{"formula": "amorphous indium gallium oxide (1:1 In:Ga) with one O replaced by N", "case": "mean over sites", "xc": "HISS", "remark": "a learned potential made the glass; not checked against measurements, and a related check on crystals missed", "O-vacancy filling reaction energy vs. ½N2 (q_empty = 0, q_filled = -1, EF at CBM, favorable below zero) [eV]": -0.32, "O-vacancy filling reaction energy vs. ½N2 (q_empty = +2, q_filled = -1, EF at CBM, favorable below zero) [eV]": -1.07}
{"formula": "the gas-phase dissociative ionization e⁻ + tBuCHO → CH3C(CH2)(CH3)CHO⁺ (rearranged) + H + 2 e⁻", "case": "parent molecule: 2,2-dimethylpropanal", "xc": "PBE0-D3(BJ)//ωB97X-D3(BJ)", "thermodynamic threshold (T = 0 K) [eV]": 10.80}
{"formula": "a-Si3N4 with 4.3 NH2/nm² and 4.3 NH/nm²", "case": "methoxo(methyl)bis(methylcyclopentadienyl)hafnium adsorbed on a full inhibitor layer of acetic acid (bound by AcOH + NH2* → C2H3O2* + NH3; 4.3 per nm²), 1.16 nm² cell", "xc": "r2SCAN+rVV10", "remark": "not checked against measurements; one patch of a glass that a learned potential made; the slab has a lower form", "molecular adsorption energy, E(surface + molecule) − E(surface) − E(molecule) [eV]": -0.86}
{"formula": "BuOH adsorbed on Co(0001), with a full layer of H in fcc hollows", "case": "coverage 1.19 per nm², intact", "xc": "rev-vdW-DF2", "remark": "not checked against measurements", "E_ads (negative for stable adsorption) [eV]": -0.45}
{"formula": "gas-phase dissociation C5Me5 → C9H12 (SMILES CC1=C(C)C(C)=C(C)[C]1) + CH3", "case": "parent molecule: pentamethylcyclopentadienyl radical", "xc": "PBE0-D3(BJ)//ωB97X-D3(BJ)", "remark": "not checked against measurements", "BDE(0 K) [eV]": 4.45}
{"formula": "[NbO(H3SiO4)(OH)2(H2O)2] in aqueous solution", "case": "octahedral, singlet, ligand bound by 1 O, protonated at O ×3; ligand, in any protonation state: silicate", "xc": "B3LYP-D4/C-PCM with 12 explicit outer waters", "mean niobium–ligand oxygen bond length [angstrom]": 1.993, "mean distance from niobium to its oxo oxygen atoms [angstrom]": 1.737, "mean Nb–O(hydroxo) distance [angstrom]": 1.970, "mean Nb–O(H2O) bond length [angstrom]": 2.357, "number of hydrogen bonds donated to outer-sphere water molecules": 8, "nHB accepted from outer-shell waters": 6}
{"formula": "Si-terminated NiSi2(111) slab with In substituted at one Si site 3.0 Å below the surface", "xc": "rev-vdW-DF2", "remark": "this method missed its lab check on pure metals", "substitutional impurity formation energy (μ_In set by gaseous InH3 minus 3/2 H2, μ_Si by bulk solid Si) [eV]": -1.29, "energy of the impurity at this site relative to the same kind of site 4.6 Å deep (negative means more stable here) [eV]": -0.05}
{"formula": "alpha-quartz SiO2", "sg": "P3221", "case": "P on O's site, net spin 2 μB at charge +1 and 1 μB at charge 0", "xc": "hybrid DFT (HSE06)", "remark": "the spin is unsure; such energies were too low in their lab check", "vertical emission energy for radiative electron capture at charge state +1 [eV]": 4.27, "Franck-Condon photoionization energy for electron release from charge 0 [eV]": 6.78, "vertical emission energy for radiative hole capture at charge state 0 [eV]": 1.04, "vertical photoionization energy for hole emission from charge state +1 [eV]": 3.55}
{"formula": "Hf_Al substitutional defect at the 180° DW on (10-10) in wz-AlN", "case": "the zigzag inversion boundary IDB*, charge +1, one defect per 93 Å² of wall, wall moving held flat", "xc": "HSE06 on r2SCAN+rVV10 geometries", "remark": "not checked against measurements; uncorrected for its images' field, which can attract the wall", "Eb (wall step through the defect, easier direction) [eV]": 2.808, "Ea for the wall step through the defect, harder direction [eV]": 2.835, "maximum cumulative energy rise as the domain wall passes the defect, easier direction [eV]": 3.134, "overall energy barrier for the domain wall to pass the defect, harder direction [eV]": 3.155}
{"formula": "clean β2(2×4)-reconstructed GaAs(001)", "case": "reaction SiH4(g) → SiH3* + H* (dissociative adsorption; SiH3 goes to the As atom and H to the Ga atom) at a threefold atom at the trench's edge and the dimer atom that it bears (bare Ga and bare As), 2.55 nm² cell", "xc": "ωB97M-V//r2SCAN+rVV10", "remark": "r2SCAN+rVV10 missed its lab check on barriers", "Ea from the adsorbed state [eV]": 1.24, "transition state energy with respect to the isolated reactants [eV]": 0.85, "reverse barrier [eV]": 1.62, "overall energy barrier (largest rise from any state to a later one) [eV]": 1.24}
{"formula": "perovskite modification of SrZrO3", "case": "(110) film at +2% biaxial strain, space group Pnma", "xc": "DD-PBE0 on r2SCAN+rVV10 geometries", "remark": "not checked against measurements", "computed bandgap energy [eV]": 5.6}
{"formula": "gas-phase reaction Bi(OEt)3 + H2O → Bi(OH)(OEt)2 + EtOH", "xc": "CCSD(T)//PBE0-D3(BJ)", "remark": "not checked against measurements", "enthalpy of reaction at 298 K [kJ mol⁻¹]": 6.7}